Relaxed structures from a DFT study of the reaction Ge-Ge + NH3 → Ge-NH2 + H-Ge of one molecule with one Ge-Ge bond in amorphous GeSe

They can include metastable forms, forms that only their symmetry keeps from distorting, and reference structures, such as a clean host or a free molecule. Many lattices were held, and may come from another functional. Learned potentials proposed many of the starting structures, and made any amorphous part.

A cell of the film after the reaction (52 Ge, 3 H, 1 N and 52 Se atoms), relaxed in r2SCAN+rVV10:
108
Lattice="14.0916 0.0484 0.2731 0.0524 14.2498 0.4409 0.2779 0.4466 14.1601" pbc="T T T"
Se 6.056 2.266 0.329
Se 13.737 0.582 0.442
Se 2.96 1.564 0.461
Ge 0.806 6.394 0.697
Ge 3.332 6.842 0.679
Se 7.93 13.206 0.838
N 10.454 0.487 0.865
Ge 0.806 2.493 0.909
H 11.324 0.989 0.998
H 10.647 13.785 0.98
Ge 8.151 3.349 1.149
Ge 8.765 0.91 1.377
Se 1.981 10.805 1.45
Se 11.176 3.23 2.062
Ge 3.246 8.893 2.215
Ge 4.644 1.572 2.492
Ge 8.248 11.439 2.503
Se 3.711 5.263 2.646
Se 5.516 9.651 2.583
Ge 6.113 6.374 2.664
Ge 13.272 6.544 2.896
Se 12.72 8.849 2.928
Se 4.56 13.339 2.869
Se 0.754 2.909 3.256
Se 8.932 7.972 3.32
Se 0.742 13.376 3.318
Se 7.525 4.262 3.426
H 10.467 0.286 3.469
Se 10.426 12.153 3.494
Ge 11.574 4.929 3.661
Se 7.563 0.847 3.791
Ge 11.175 1.602 3.804
Ge 6.662 12.888 3.89
Ge 13.528 0.992 4.09
Ge 9.329 5.789 4.162
Se 2.363 8.425 4.492
Se 0.296 5.979 4.749
Ge 5.825 9.255 4.926
Ge 3.32 6.08 5.067
Se 5.84 6.769 5.144
Ge 12.137 8.952 5.25
Se 3.382 0.833 5.309
Ge 8.321 9.281 5.276
Ge 10.361 10.699 5.342
Ge 1.591 13.404 5.541
Ge 12.854 4.054 5.632
Se 10.217 2.357 5.803
Se 13.896 10.486 5.937
Ge 3.702 9.654 6.175
Se 6.368 12.221 6.218
Ge 9.024 14.347 6.29
Se 13.775 0.377 6.377
Ge 9.141 5.866 6.602
Ge 1.927 2.288 6.915
Ge 13.185 7.35 6.937
Ge 2.682 11.784 7.065
Ge 4.538 13.455 7.25
Se 11.494 5.478 7.292
Se 8.79 8.108 7.302
Se 10.664 11.798 7.489
Se 7.362 0.863 7.763
Ge 7.643 4.159 7.752
Se 3.919 3.665 7.861
Ge 12.877 10.974 8.015
Se 4.081 8.309 8.068
Ge 2.016 6.884 8.327
Se 1.972 0.547 8.791
Se 11.047 0.392 8.888
Ge 0.998 11.307 8.88
Se 13.646 3.496 9.065
Se 12.448 8.971 9.311
Ge 9.566 3.863 9.394
Ge 0.785 8.857 9.43
Se 6.588 5.699 9.486
Ge 4.92 14.518 9.488
Ge 8.763 0.485 9.596
Ge 11.588 2.547 9.782
Se 5.066 12.043 9.897
Ge 3.027 3.912 10.014
Ge 1.115 2.281 10.208
Ge 8.797 9.639 10.418
Se 10.316 5.858 10.519
Se 2.703 6.137 10.638
Ge 8.266 7.114 10.67
Se 8.447 2.413 11.125
Ge 0.776 12.03 11.308
Se 8.689 12.824 11.427
Se 4.564 2.774 11.479
Ge 6.648 4.168 11.538
Ge 1.046 9.573 11.809
Ge 6.459 11.989 11.779
Se 6.955 9.706 12.11
Se 12.904 13.299 12.138
Ge 13.698 1.233 12.234
Se 11.722 2.502 12.158
Se 10.556 9.448 12.288
Se 3.379 9.49 12.329
Se 2.457 13.311 12.347
Ge 12.103 7.404 12.432
Se 7.584 6.642 13.044
Ge 9.51 4.975 13.271
Se 0.639 4.758 13.614
Ge 3.438 11.551 13.568
Ge 4.333 4.074 13.744
Se 13.874 8.662 13.944
Se 5.553 12.584 13.919
Ge 9 8.594 14.113
Se 10.876 6.674 14.52

A cell of the film with the gas or its products, at a minimum along the reaction's path (52 Ge, 3 H, 1 N and 52 Se atoms), relaxed in r2SCAN+rVV10:
108
Lattice="14.1155 0.3093 -0.1191 0.3107 13.9028 0.3472 -0.1155 0.3459 13.9422" pbc="T T T"
Se 10.969 13.828 0.308
Ge 13.002 8.234 0.451
Ge 9.624 7.134 0.663
Ge 10.987 2.17 0.773
Se 0.552 10.832 0.81
Se 4.235 5.188 0.898
Se 6.735 0.733 1.05
Se 11.765 6.193 0.993
Ge 5.464 11.54 1.441
Se 0.966 7.151 1.454
Ge 13.311 2.157 1.679
Se 7.712 6.099 1.847
Ge 7.278 3.581 1.865
Se 9.496 9.177 1.907
Ge 3.955 9.633 2.054
Se 0.291 3.893 2.186
Ge 11.799 9.482 2.275
Ge 9.81 12.668 2.333
Ge 1.534 9.292 2.38
Ge 1.906 13.281 2.371
Se 2.957 1.518 2.474
Ge 9.487 2.635 2.581
Ge 6.898 12.841 3.123
Se 4.906 7.763 3.216
Se 11.926 11.671 3.175
Se 13.599 0.727 3.574
Ge 5.553 3.054 3.612
Ge 4.82 0.585 3.794
Se 9.72 0.601 3.764
Se 10.631 4.318 3.778
Se 3.382 11.842 3.994
Se 12.551 8.142 4.261
Se 3.814 4.54 4.36
Ge 2.401 2.607 4.64
Se 7.481 10.079 4.628
Ge 0.573 9.051 4.693
Ge 14.032 2.611 5.148
Se 7.276 3.618 5.172
Ge 5.613 8.681 5.282
Ge 11.394 2.912 5.626
Se 9.117 7.148 5.729
Se 2.049 7.562 5.788
Ge 10.826 9.376 5.805
Se 14.199 11.338 5.767
Ge 7.725 1.078 5.982
Se 3.885 1.177 6.072
Ge 2.357 11.731 6.129
Ge 6.768 6.925 6.633
Ge 4.048 10.009 6.756
Ge 7.685 10.87 6.848
Se 12.153 5.081 6.854
Ge 5.968 4.549 7.046
Se 0.124 0.621 7.08
Se 9.425 12.529 7.102
Se 5.581 11.821 7.346
Se 9.554 2.278 7.381
Se 2.325 4.73 7.704
Ge 10.026 6.022 7.657
Ge 2.696 13.607 7.84
Ge 0.829 6.739 7.9
Se 12.144 9.036 7.882
Ge 8.33 4.249 8.048
Se 6.459 0.717 8.289
Ge 8.348 9.351 8.701
Se 6.505 7.814 8.89
Ge 10.403 7.975 9.122
Ge 3.342 9.584 9.146
Ge 12.13 4.113 9.199
Ge 8.454 13.073 9.264
Ge 13.556 1.929 9.448
Se 1.221 10.843 9.425
Ge 5.409 2.803 9.801
Ge 1.849 4.142 9.928
Ge 11.75 12.191 9.965
Se 2.361 7.626 10.193
Se 1.719 1.858 10.384
Se 7.625 4.173 10.394
Se 13.857 5.49 10.368
Se 8.267 10.995 10.459
Se 4.615 11.01 10.641
Se 10.112 14.131 10.602
Se 13.663 13.606 10.731
Ge 2.507 12.432 11.078
H 11.619 2.12 11.326
Se 3.85 4.643 11.261
Ge 0.754 9.18 11.272
Se 5.48 0.9 11.387
N 12.604 2.382 11.39
Ge 10.994 6.987 11.351
H 12.645 3.34 11.748
Ge 12.499 8.988 11.903
H 13.046 1.77 12.089
Ge 8.506 2.81 12.23
Ge 5.682 9.392 12.311
Se 11.815 11.23 12.251
Se 8.912 7.875 12.352
Ge 8.63 14.124 12.83
Ge 1.94 10.67 12.889
Se 10.376 4.102 12.992
Se 6.627 3.884 13.444
Ge 3.228 3.76 13.505
Ge 4.61 1.487 13.552
Ge 6.115 6.412 13.617
Ge 0.674 3.875 13.678
Se 3.572 9.012 13.669
Se 6.855 10.973 13.821
Se 0.405 1.358 13.932
Se 3.673 13.248 14.223

A cell of the film with the gas or its products, at a minimum along the reaction's path (52 Ge, 3 H, 1 N and 52 Se atoms), relaxed in r2SCAN+rVV10:
108
Lattice="14.1155 0.3093 -0.1191 0.3107 13.9028 0.3472 -0.1155 0.3459 13.9422" pbc="T T T"
Ge 11.155 2.118 0.426
Ge 12.995 8.299 0.431
Se 10.734 13.703 0.417
Ge 9.626 7.184 0.646
Se 0.572 10.85 0.827
Se 4.244 5.302 0.916
Se 6.748 0.723 1.019
Se 11.765 6.253 0.98
Se 0.956 7.17 1.401
Ge 5.527 11.488 1.413
Ge 13.404 2.163 1.549
Ge 7.426 3.596 1.833
Se 7.751 6.128 1.848
Se 9.501 9.243 1.866
Ge 3.975 9.626 2.061
Se 0.248 3.921 2.267
Ge 11.8 9.513 2.28
Ge 1.991 13.313 2.274
Ge 9.715 2.606 2.419
Ge 1.552 9.282 2.373
Se 3.024 1.553 2.454
Ge 9.744 12.655 2.494
Ge 6.921 12.817 3.11
Se 4.88 7.742 3.245
Se 11.92 11.684 3.219
Se 13.616 0.744 3.466
Ge 5.625 3.136 3.534
Ge 4.923 0.686 3.786
Se 9.725 0.665 3.794
Se 10.703 4.295 3.773
Se 3.397 11.83 3.899
Se 12.547 8.133 4.244
Se 3.849 4.559 4.364
Ge 2.441 2.623 4.613
Se 7.481 10.066 4.625
Ge 0.56 9.045 4.679
Ge 14.026 2.684 4.976
Se 7.33 3.658 5.135
Ge 5.63 8.655 5.296
Ge 11.393 2.887 5.65
Se 14.222 11.348 5.744
Se 9.154 7.084 5.756
Se 2.014 7.581 5.838
Ge 10.794 9.345 5.778
Ge 7.709 1.112 5.927
Ge 2.39 11.71 6.037
Se 3.908 1.225 6.074
Ge 6.791 6.9 6.65
Ge 4.06 10.01 6.747
Ge 7.692 10.877 6.84
Se 0.133 0.538 6.916
Ge 5.963 4.526 7.001
Se 12.147 4.954 7.048
Se 9.417 12.546 7.071
Se 5.579 11.828 7.331
Se 9.544 2.256 7.352
Se 2.342 4.817 7.69
Ge 10.027 5.986 7.729
Ge 2.765 13.561 7.752
Ge 0.787 6.765 7.918
Se 12.118 9.061 7.855
Ge 8.306 4.224 8.053
Se 6.459 0.722 8.283
Ge 8.347 9.357 8.695
Se 6.505 7.822 8.889
Ge 13.893 1.847 9.012
Ge 10.404 7.993 9.124
Ge 3.289 9.65 9.132
Ge 8.471 13.091 9.25
Ge 12.242 3.835 9.373
Se 1.182 10.922 9.461
Ge 5.372 2.807 9.762
Ge 1.933 4.122 9.891
Ge 11.837 12.359 9.953
Se 1.995 1.79 10.058
Se 2.327 7.672 10.156
Se 7.547 4.175 10.375
Se 8.292 11.008 10.441
Se 13.921 5.262 10.52
Se 4.603 11.034 10.628
Se 10.089 14.169 10.605
Se 13.712 13.862 10.748
Se 3.876 4.688 11.246
Ge 2.52 12.462 11.162
Ge 0.74 9.222 11.268
Se 5.425 0.934 11.387
Ge 11.052 7.049 11.354
H 11.195 2.139 11.701
Ge 12.489 9.094 11.881
H 12.503 1.262 12.221
H 12.565 2.912 12.183
Se 11.904 11.369 12.226
Ge 8.387 2.87 12.267
Se 8.939 7.904 12.323
Ge 5.657 9.362 12.261
N 11.954 2.115 12.386
Ge 1.943 10.667 12.902
Ge 8.466 14.162 12.852
Se 10.083 4.324 13.105
Ge 3.25 3.87 13.525
Se 6.51 3.909 13.469
Ge 4.569 1.511 13.571
Ge 6.142 6.456 13.638
Ge 0.725 4.081 13.749
Se 3.571 9.006 13.651
Se 0.604 1.544 13.797
Se 6.88 10.919 13.765
Se 3.731 13.193 14.202

A cell of the film with the gas or its products, at a minimum along the reaction's path (52 Ge, 3 H, 1 N and 52 Se atoms), relaxed in r2SCAN+rVV10:
108
Lattice="14.1155 0.3093 -0.1191 0.3107 13.9028 0.3472 -0.1155 0.3459 13.9422" pbc="T T T"
Se 10.986 13.82 0.351
Ge 13.031 8.224 0.478
Ge 9.638 7.125 0.682
Ge 10.989 2.16 0.833
Se 0.575 10.812 0.802
Se 4.242 5.157 0.91
Se 11.782 6.196 1.039
Se 6.757 0.719 1.066
Ge 5.474 11.54 1.445
Se 0.99 7.132 1.481
Ge 13.313 2.127 1.683
Ge 7.273 3.574 1.871
Se 7.719 6.092 1.857
Se 9.515 9.184 1.9
Se 0.293 3.866 2.135
Ge 3.981 9.619 2.051
Ge 11.817 9.473 2.293
Ge 1.88 13.288 2.323
Se 2.933 1.525 2.448
Ge 1.56 9.283 2.384
Ge 9.828 12.652 2.362
Ge 9.47 2.624 2.619
Ge 6.895 12.838 3.14
Se 4.928 7.751 3.22
Se 11.949 11.658 3.199
Se 13.623 0.683 3.567
Ge 5.544 3.028 3.609
Ge 4.784 0.556 3.765
Se 9.718 0.59 3.81
Se 10.652 4.299 3.804
Se 3.349 11.854 3.98
Se 12.572 8.126 4.279
Se 3.814 4.527 4.37
Ge 2.403 2.592 4.63
Se 7.533 10.049 4.64
Ge 0.598 9.036 4.701
Ge 14.056 2.551 5.16
Se 7.272 3.57 5.176
Ge 5.651 8.667 5.282
Ge 11.402 2.8 5.579
Se 9.167 7.109 5.762
Se 2.084 7.535 5.783
Ge 10.851 9.351 5.832
Se 14.213 11.303 5.799
Ge 7.735 1.037 5.991
Se 3.885 1.151 6.051
Ge 2.364 11.733 6.133
Ge 6.796 6.897 6.634
Ge 4.074 10.009 6.736
Se 12.163 5.022 6.877
Ge 7.71 10.846 6.861
Se 0.148 0.691 7.149
Ge 5.982 4.523 7.05
Se 9.445 12.505 7.134
Se 5.607 11.816 7.324
Se 9.569 2.24 7.382
Se 2.299 4.672 7.735
Ge 10.036 5.991 7.71
Ge 2.678 13.618 7.848
Ge 0.884 6.755 7.905
Se 12.173 9 7.906
Ge 8.346 4.205 8.048
Se 6.466 0.675 8.314
Ge 8.365 9.32 8.712
Se 6.529 7.777 8.895
Ge 12.593 4.066 9.065
Ge 3.382 9.587 9.132
Ge 10.431 7.959 9.158
Ge 8.488 13.038 9.305
Se 1.265 10.848 9.411
H 11.2 4.278 9.717
Ge 5.508 2.716 9.785
Ge 13.449 1.887 9.976
Ge 1.898 4.145 9.986
Ge 11.719 12.168 10.058
Se 2.399 7.64 10.191
Se 7.683 4.131 10.402
Se 13.907 5.568 10.41
Se 8.291 10.949 10.479
Se 1.694 1.898 10.587
Se 4.66 10.993 10.634
Se 10.133 14.157 10.598
Se 13.717 13.484 10.831
Ge 2.559 12.434 11.053
N 12.212 2.253 11.301
Se 3.866 4.674 11.283
Ge 0.78 9.199 11.27
Se 5.522 0.857 11.409
Ge 11.033 6.98 11.386
H 12.114 3.216 11.623
Ge 12.516 8.992 11.936
H 12.382 1.659 12.114
Ge 8.588 2.808 12.261
Ge 5.714 9.378 12.319
Se 11.737 11.191 12.334
Se 8.933 7.84 12.365
Ge 8.677 14.124 12.838
Ge 1.987 10.679 12.887
Se 10.373 4.153 13.119
Se 6.654 3.857 13.44
Ge 3.213 3.746 13.498
Ge 4.633 1.491 13.559
Ge 0.639 3.807 13.616
Ge 6.118 6.381 13.623
Se 3.596 8.998 13.671
Se 6.872 10.967 13.831
Se 0.297 1.323 13.869
Se 3.692 13.248 14.215

A cell of the film with the gas or its products, at a minimum along the reaction's path (52 Ge, 3 H, 1 N and 52 Se atoms), relaxed in r2SCAN+rVV10:
108
Lattice="14.0335 0.3894 -0.0384 0.3853 14.0946 -0.0545 -0.0326 -0.0548 14.224" pbc="T T T"
H 3.573 2.619 -0.02
Ge 6.914 4.625 -0.001
Ge 8.678 1.135 0.12
Se 0.361 7.712 0.083
Se 12.08 5.256 0.187
Ge 0.335 5.385 0.334
H 2.155 3.003 0.791
N 3.075 2.576 0.888
Ge 4.062 8.054 1.002
Se 8.802 5.939 1.072
Se 8.313 11.897 1.134
Ge 4.235 11.885 1.315
Ge 2.862 0.63 1.481
Se 6.483 8.29 1.453
H 3.611 3.152 1.561
Ge 10.415 11.045 1.933
Se 12.851 1.726 2.06
Ge 6.389 10.672 2.072
Se 5.282 0.767 2.32
Se 14.195 10.827 2.328
Se 1.234 4.69 2.43
Se 8.228 2.116 2.464
Ge 9.403 4.193 2.518
Se 5.061 4.777 2.515
Ge 0.504 8.12 2.484
Se 10.365 8.892 2.959
Ge 2.87 7.828 3.097
Ge 1.052 1.173 3.211
Ge 11.71 3.484 3.174
Se 11.239 12.739 3.357
Ge 6.035 2.789 3.708
Se 1.844 12.992 3.653
Ge 13.318 5.254 3.82
Ge 7.609 7.903 3.786
Se 3.497 10.016 3.805
Ge 3.838 5.91 4.312
Ge 12.865 11.217 4.318
Ge 13.271 7.663 4.423
Se 7.201 10.43 4.394
Se 8.591 5.022 4.624
Se 11.283 2.206 5.13
Ge 11.441 9.263 5.196
Se 5.605 7.192 5.448
Se 7.137 14.193 5.433
Ge 0.552 12.313 5.545
Ge 1.05 1.671 5.616
Ge 5.077 9.627 5.576
Se 0.199 4.009 5.929
Ge 9.401 3.295 6.046
Se 1.046 7.487 6.048
Se 3.259 1.619 6.417
Ge 2.291 5.397 6.389
Ge 9.614 11.415 6.583
Se 2.149 11.022 6.749
Se 13.755 0.546 6.947
Ge 5.767 12.735 6.894
Ge 8.065 1.363 6.952
Se 10.387 13.955 7.02
Se 8.738 8.032 7.09
Se 6.399 4.884 7.791
Se 10.297 4.5 7.914
Ge 4.428 9.075 8.094
Ge 8.46 5.949 8.22
Se 13.198 10.94 8.224
Se 7.675 11.587 8.221
Ge 7.011 9.236 8.412
Ge 2.506 12.382 8.7
Ge 2.762 0.911 8.781
Ge 3.54 6.021 8.834
Ge 10.917 11.167 8.764
Se 5.565 14.122 9.025
Ge 7.045 1.574 9.239
Se 0.272 3.571 9.192
Ge 10.66 13.549 9.391
Se 4.149 10.862 9.728
Se 3.742 3.723 9.825
Ge 0.345 11.895 9.935
Ge 6.117 3.811 9.98
Se 1.476 6.966 10.144
Ge 12.859 14.198 10.224
Ge 8.284 8.873 10.55
Ge 13.274 2.394 10.557
Se 8.748 6.404 10.601
Se 5.284 7.279 10.577
Se 10.558 9.695 10.634
Se 8.537 0.474 10.74
Ge 14.137 5.585 10.922
Se 11.202 3.477 11.29
Ge 6.62 5.595 11.752
Ge 3.913 14.09 11.835
Ge 11.726 5.877 11.946
Ge 3.247 8.043 11.918
Se 0.328 10.65 11.949
Se 4.967 1.975 12.533
Se 11.972 14.06 12.469
Se 7.748 9.378 12.748
Ge 9.369 11.309 12.667
Se 1.494 4.094 12.776
Ge 0.058 2.045 12.892
Se 8.397 3.083 12.992
Se 5.454 12.657 13.348
Se 1.402 0.148 13.401
Se 3.855 6.284 13.623
Ge 11.708 2.576 13.757
Ge 13.397 12.401 13.759
Se 3.38 9.989 14.115
Se 11.428 10.547 14.051
Ge 6.121 0.629 14.187

A cell of the film with the gas or its products, at a minimum along the reaction's path (52 Ge, 3 H, 1 N and 52 Se atoms), relaxed in r2SCAN+rVV10:
108
Lattice="14.0335 0.3894 -0.0384 0.3853 14.0946 -0.0545 -0.0326 -0.0548 14.224" pbc="T T T"
Ge 8.689 1.149 0.04
Ge 6.959 4.644 -0.028
Se 0.376 7.7 0.042
Se 12.119 5.23 0.125
Ge 0.375 5.365 0.311
H 2.278 2.856 0.429
N 3.047 2.399 0.899
Ge 4.104 8.05 0.946
Se 8.863 5.956 1.051
Se 8.357 11.9 1.083
Ge 4.285 11.868 1.233
H 3.708 3.068 1.291
Ge 2.899 0.666 1.415
Se 6.522 8.29 1.42
Ge 10.453 11.047 1.891
Ge 6.431 10.675 2.01
Se 12.913 1.829 2.095
Se 5.327 0.715 2.225
Se 14.287 10.881 2.284
Se 8.255 2.128 2.393
Se 1.268 4.702 2.412
Se 5.1 4.796 2.412
Ge 0.563 8.16 2.427
Ge 9.405 4.212 2.504
Se 10.423 8.909 2.945
Ge 2.917 7.846 3.047
H 1.899 2.142 3.109
Ge 11.711 3.585 3.19
Se 11.289 12.765 3.283
Ge 0.746 1.277 3.646
Ge 6.018 2.776 3.595
Se 1.896 13.182 3.636
Ge 13.358 5.337 3.804
Ge 7.631 7.905 3.76
Se 3.527 10.048 3.751
Ge 3.876 5.901 4.237
Se 7.227 10.445 4.337
Ge 12.929 11.263 4.259
Ge 13.341 7.745 4.388
Se 8.543 4.996 4.606
Se 11.265 2.228 5.09
Ge 11.508 9.321 5.168
Se 5.622 7.207 5.402
Se 7.059 14.254 5.412
Ge 5.103 9.648 5.522
Ge 0.578 12.383 5.519
Ge 0.814 1.781 5.982
Ge 9.382 3.291 6.039
Se 0.101 4.168 6.016
Se 1.141 7.565 5.997
Ge 2.333 5.447 6.367
Ge 9.619 11.402 6.525
Se 3.068 1.675 6.577
Se 2.23 11.145 6.696
Ge 8.034 1.365 6.936
Ge 5.762 12.726 6.863
Se 10.35 13.95 6.962
Se 13.618 0.474 7.101
Se 8.749 8.028 7.058
Se 6.413 4.877 7.781
Se 10.307 4.505 7.885
Ge 4.433 9.066 8.033
Ge 8.469 5.95 8.198
Se 13.213 10.926 8.154
Se 7.685 11.574 8.168
Ge 7.013 9.226 8.37
Ge 10.93 11.162 8.702
Ge 2.505 12.372 8.748
Ge 3.552 6.034 8.813
Ge 2.779 0.854 8.973
Se 5.586 14.077 9.016
Ge 7.039 1.566 9.233
Se 0.314 3.52 9.174
Ge 10.67 13.546 9.331
Se 4.157 10.83 9.703
Se 3.75 3.752 9.801
Ge 0.333 11.834 9.914
Ge 6.121 3.8 9.986
Se 1.475 6.931 10.112
Ge 12.875 14.159 10.19
Ge 13.349 2.33 10.545
Se 5.301 7.285 10.543
Ge 8.294 8.874 10.506
Se 8.762 6.407 10.574
Se 10.573 9.692 10.572
Se 8.555 0.455 10.706
Ge 0.15 5.14 10.953
Se 11.259 3.412 11.27
Ge 6.63 5.606 11.736
Ge 3.564 0.089 11.85
Ge 11.768 5.836 11.894
Ge 3.257 8.032 11.879
Se 0.27 10.552 11.896
Se 11.97 14.026 12.426
Se 4.947 2.065 12.525
Ge 9.403 11.306 12.624
Se 7.769 9.388 12.704
Se 1.554 4.059 12.763
Ge 0.128 1.987 12.882
Se 8.449 3.128 12.943
Se 1.424 0.046 13.318
Se 5.493 12.693 13.265
Se 3.879 6.271 13.581
Ge 11.745 2.541 13.682
Ge 13.416 12.362 13.707
Se 3.459 9.973 14.023
Se 11.457 10.521 14.013
Ge 6.132 0.683 14.093

A cell of the film after the reaction (52 Ge, 3 H, 1 N and 52 Se atoms), relaxed in r2SCAN+rVV10:
108
Lattice="14.0335 0.3894 -0.0384 0.3853 14.0946 -0.0545 -0.0326 -0.0548 14.224" pbc="T T T"
Se 0.316 7.693 0.076
N 3.467 3.319 0.204
Se 12.072 5.187 0.219
Ge 0.325 5.363 0.35
H 3.878 4.005 0.846
Ge 4.088 8.044 1.01
Ge 3.224 1.745 1.065
Se 8.802 5.925 1.085
Ge 4.25 11.904 1.233
Se 8.316 11.881 1.153
Se 6.491 8.328 1.495
Se 5.216 0.721 1.906
Ge 10.409 11.006 1.948
Ge 6.367 10.696 2.079
Se 12.654 1.706 2.185
Se 8.234 2.102 2.31
Se 14.275 10.86 2.336
H 2.355 1.912 2.35
Se 1.224 4.563 2.4
Ge 0.527 8.138 2.455
Ge 9.334 4.208 2.578
Se 5.154 4.875 2.575
Se 10.365 8.87 2.988
Ge 2.879 7.828 3.099
Ge 11.635 3.556 3.255
Se 11.253 12.715 3.33
Ge 0.815 1.452 3.48
Ge 5.995 2.728 3.53
Se 1.803 13.247 3.663
Ge 13.343 5.265 3.841
Se 3.47 10.044 3.783
Ge 7.584 7.906 3.853
Ge 12.909 11.226 4.304
Ge 3.813 5.91 4.35
Ge 13.3 7.681 4.386
Se 7.177 10.452 4.391
Se 8.304 4.851 4.661
Se 11.208 2.226 5.186
Ge 11.488 9.27 5.195
Se 7.009 14.245 5.415
Se 5.56 7.235 5.484
Ge 0.553 12.365 5.522
Ge 5.035 9.68 5.571
Ge 0.714 1.651 5.905
Se 14.053 4.506 6.02
Se 1.091 7.542 5.998
Ge 9.308 3.252 6.109
Ge 2.211 5.402 6.436
Se 2.974 1.665 6.625
Ge 9.61 11.366 6.576
Se 2.159 11.063 6.706
Ge 5.71 12.697 6.863
Ge 7.982 1.316 6.975
Se 10.311 13.915 6.992
Se 8.702 8.043 7.069
Se 13.951 14.438 7.118
Se 6.326 4.885 7.768
Se 10.209 4.499 7.939
Ge 4.378 9.067 8.07
Ge 8.382 5.962 8.189
Se 7.648 11.578 8.182
Se 13.198 10.741 8.318
Ge 6.958 9.242 8.384
Ge 2.431 12.354 8.711
Ge 10.919 11.141 8.759
Ge 2.695 0.845 8.949
Ge 3.441 6.018 8.878
Se 5.513 14.054 9.007
Se 0.296 3.446 9.228
Ge 6.982 1.534 9.267
Ge 10.666 13.538 9.363
Se 4.105 10.841 9.716
Se 3.714 3.743 9.886
Ge 6.09 3.824 9.961
Ge 0.322 11.775 9.956
Se 1.371 6.931 10.169
Ge 12.886 14.1 10.245
Ge 8.219 8.868 10.536
Ge 13.472 2.221 10.65
Se 8.697 6.416 10.558
Se 5.235 7.31 10.559
Se 10.494 9.69 10.629
Se 8.481 0.336 10.718
Ge 14.017 5.522 10.906
Se 11.358 3.286 11.338
Ge 6.583 5.625 11.727
Ge 4.022 13.812 11.83
Ge 11.626 5.711 11.943
Ge 3.19 8.075 11.9
Se 0.563 10.732 12.071
Se 5.204 1.634 12.203
Se 12.052 13.984 12.506
Se 1.425 4.149 12.73
Ge 9.346 11.256 12.663
Se 8.405 3.15 12.835
Se 7.75 9.307 12.767
Ge 0.204 2.006 13.032
Se 5.621 12.411 13.25
H 4.015 3.188 13.591
Se 3.847 6.335 13.588
Se 1.842 0.294 13.831
Ge 13.348 12.288 13.834
Ge 6.381 0.413 13.901
Ge 11.811 2.499 13.875
Se 11.394 10.464 14.05
Se 3.391 9.957 14.11
Ge 8.873 1.193 14.189
Ge 6.914 4.552 14.178

A cell of the film after the gas was taken out (52 Ge and 52 Se atoms), relaxed in r2SCAN+rVV10:
104
Lattice="14.0335 0.3894 -0.0384 0.3853 14.0946 -0.0545 -0.0326 -0.0548 14.224" pbc="T T T"
Ge 6.911 4.65 -0.017
Ge 8.635 1.199 0.064
Se 0.355 7.632 0.129
Se 12.112 5.167 0.202
Ge 0.369 5.298 0.442
Ge 4.463 11.904 0.937
Ge 4.028 8.107 0.962
Se 8.331 11.949 1.108
Se 8.73 5.99 1.154
Se 6.453 8.381 1.42
Ge 3.125 14.071 1.611
Ge 10.409 11.047 1.927
Se 5.075 0.842 2.067
Ge 6.435 10.737 2.058
Se 12.758 1.747 2.155
Se 8.092 2.136 2.407
Se 4.919 4.806 2.353
Se 14.21 10.845 2.358
Se 1.238 4.577 2.523
Ge 0.503 8.133 2.506
Ge 9.3 4.199 2.565
Se 10.359 8.897 2.962
Ge 2.87 7.877 3.09
Ge 1.041 1.412 3.187
Ge 11.636 3.543 3.223
Se 11.232 12.741 3.346
Ge 5.804 2.844 3.555
Se 1.73 13.143 3.689
Ge 7.603 7.92 3.75
Se 3.523 10.064 3.767
Ge 13.312 5.261 3.894
Ge 3.822 5.914 4.246
Ge 12.856 11.225 4.332
Ge 13.283 7.68 4.442
Se 7.182 10.495 4.376
Se 8.38 4.936 4.661
Se 11.203 2.215 5.142
Ge 11.436 9.266 5.2
Se 5.598 7.191 5.405
Se 6.675 0.199 5.493
Ge 5.065 9.623 5.55
Ge 0.491 12.344 5.617
Ge 0.945 1.671 5.658
Se 0.116 4.045 6.042
Se 1.081 7.523 6.041
Ge 9.346 3.3 6.092
Se 3.172 1.637 6.449
Ge 2.277 5.399 6.367
Ge 9.612 11.411 6.584
Se 2.185 11.089 6.716
Ge 5.756 12.762 6.887
Ge 8.036 1.369 6.984
Se 10.354 13.954 7.017
Se 13.691 0.544 7.067
Se 8.734 8.045 7.073
Se 6.429 4.881 7.812
Se 10.316 4.539 7.894
Ge 4.431 9.075 8.077
Ge 8.478 5.971 8.229
Se 13.204 10.914 8.188
Se 7.673 11.601 8.208
Ge 7.008 9.251 8.385
Ge 2.507 12.38 8.718
Ge 2.757 0.907 8.816
Ge 3.563 5.998 8.798
Ge 10.932 11.19 8.754
Se 5.572 14.119 9.038
Ge 7.05 1.568 9.274
Se 0.423 3.48 9.316
Ge 10.691 13.575 9.389
Se 4.178 10.868 9.708
Se 3.775 3.725 9.809
Ge 0.354 11.823 9.93
Ge 6.143 3.809 10.011
Se 1.511 6.874 10.177
Ge 12.914 14.151 10.245
Se 5.314 7.275 10.505
Ge 8.28 8.882 10.528
Se 8.783 6.426 10.607
Se 10.571 9.697 10.611
Ge 13.435 2.29 10.679
Se 8.55 0.45 10.761
Ge 0.275 5.065 11.119
Se 11.344 3.384 11.304
Ge 6.645 5.625 11.745
Ge 3.544 0.134 11.813
Ge 3.276 8.085 11.812
Ge 11.859 5.771 11.948
Se 0.328 10.536 11.92
Se 12.029 13.974 12.488
Se 4.814 2.146 12.583
Ge 9.449 11.304 12.594
Se 7.76 9.429 12.719
Se 8.488 3.193 12.988
Se 1.645 3.976 13.014
Ge 0.181 1.959 13.06
Se 5.611 12.703 13.08
Se 1.579 0.048 13.501
Se 3.881 6.373 13.551
Ge 13.431 12.291 13.745
Ge 11.776 2.487 13.828
Ge 6.076 0.743 14.044
Se 3.289 10.048 14.057
Se 11.434 10.496 14.059
